Computed values

With vdW-DF-cx, we obtain for HfTi2In in P4/mmm a theoretical band gap of 0.0 eV.
Calculations on the (10-10) surface of GdPdSb in P63mc (15.8 Å film) with HSE06 yield a theoretical band gap of 0.0 eV.
When bulk GeO2 (hexagonal, quartz type, P3121) is measured, the band gap is 6.6 eV. Calculations on α-quartz GeO2 (10-11) in P3121 (slab thickness = 3.4 Å) with HSE06 yield a theoretical band gap of 2.1 eV.
Calculations on BaSe2O5 in C2/c with HSE06+D3 yield a theoretical band gap of 4.5 eV.
Calculations on Ca5Ag (101) in P4/mmm (slab thickness = 11.0 Å) with HISS+SOC yield a theoretical band gap of 0.0 eV.
With HSE06, we obtain for PdNiAu2Sn6 (010) in P21/c (slab thickness = 12.8 Å) a theoretical band gap of 0.0 eV.
Calculations on Ta2Mo in C2/m with HSEsol yield a theoretical band gap of 0.0 eV.
With HISS, we obtain for Co2ZnSn4 in R-3m a theoretical band gap of 0.0 eV.
With HSE12s, we obtain for Ni8SnAs2 (100) in P-1 (slab thickness = 8.2 Å) a theoretical band gap of 0.0 eV.
Calculations on CaIr2Zn4 in I4/mmm with HSEsol yield a theoretical band gap of 0.0 eV.
With LDA, we obtain for RuAsTe (001) in P21/c (slab thickness = 14.7 Å) a theoretical band gap of 0.0 eV.
With HSE06, we obtain for Nb2Pd4TlGa in Pmmm a theoretical band gap of 0.0 eV.